First-principles data

- BiAg2YS4 (P2/m, #10): DFT (r2SCAN) elastic constant (C11) 74.4 GPa, elastic constant (C12) 51.6 GPa, elastic constant (C13) 54.8 GPa, elastic constant (C22) 123 GPa, elastic constant (C23) 54.1 GPa, elastic constant (C33) 113 GPa
- PtKO3 (R-3, #148): hybrid DFT (HSE06) sizes of the largest moments within atomic spheres (Pt) 0.32 μB, sizes of the largest moments within atomic spheres (O) 0.19 μB
- Al3Pd2Mg (P6/mmm, #191): DFT (r2SCAN) nearest neighbours (Pd–Al) 2.51 Å, nearest neighbours (Mg–Pd) 2.85 Å, nearest neighbours (Mg–Al) 3.14 Å
- Ba2SrNbO6 (P21/c): DFT (r2SCAN) magnetic moment 0.10 μB/atom